| Formula | Space group | Case | Method | Remark | Result |
|---|---|---|---|---|---|
| CaSnF6 | Fm-3m | (110) surface, ending in 2 F over CaSnF2, from the bulk band edges | HSE06 | - | ionization potential 11.59 eV |
| monoclinic ordered Mg<sub>0.5</sub>Hg<sub>0.5</sub>Se | Cm, #8 | point defect Vac<sub>Se</sub>, 2a site (0.31, 0, 0.44), most favorable growth conditions for the defect | r2SCAN+rVV10 with HSE06 band edges | further charges may be stable | formation energy with Fermi level in mid gap 1.34 eV |